First-principles data

* tetragonal Zr₄N₂O₅ in I4cm, -2% biaxial strain parallel to (110): MACE-MPA-0+D3(BJ) (machine-learned potential) atomic volume 11.9 Å^3/atom
* Al7P4Sb3 in R3, -3% biaxial strain in the (11-20) plane: DFT-HSE06 atomic volume 22.9 Å^3/atom
* rhombohedral AuAg₆ in R3̄m, under 5 GPa pressure: PET-OMat-S (machine-learned potential) atomic volume 17.1 Å^3/atom
* Ir4Bi4TeS3 in R3: DFT-HSE06 atomic volume 20.4 Å^3/atom
* trigonal La₂Al₃LuO₉ in P3m1: DFT-HSE06 atomic volume 12.0 Å^3/atom
* monoclinic CuGaOS in P2₁/c: DFT-PBEsol atomic volume 16.6 Å^3/atom
* Mn2Pd3Ag4Au2 in C2/m, no spin: DFT-HSE06 (remark: doubtful: it relaxed to a cell whose proportions differ from the given one's by over 8%) atomic volume 16.1 Å^3/atom
* monoclinic Ti₂HfMoC₄ in C2/m, +0.75% biaxial strain parallel to (001): DFT-r2SCAN atomic volume 10.8 Å^3/atom
* rhombohedral BaNbAs₂ in R3̄m: DFT-r2SCAN atomic volume 24.7 Å^3/atom
* orthorhombic YCu₂BiO₂Se₂ in Cmm2: DFT-r2SCAN atomic volume 16.8 Å^3/atom
* W2Ti3C5 in R-3m: PET-OMat-S (machine-learned potential) atomic volume 10.3 Å^3/atom
* orthorhombic FePt₂Co in Pmmm: DFT-HSE06 atomic volume 14.1 Å^3/atom